formula; method; remark; result
a-Al0.6Ga0.4O1.29N0.14/4H-SiC interface; r²SCAN with hybrid band edges; a learned potential made the glass; VBO (barrier for holes) 2.513 eV
amorphous SiO2/largely crystalline HfO2 with an oxide layer of 75% Ag and 25% C; r²SCAN; a learned potential made the glass; "ΔVth -0.906 V; thickness added by the inserted layer 2.365 Å; formation energy per cation from the crystalline oxide -0.076 eV"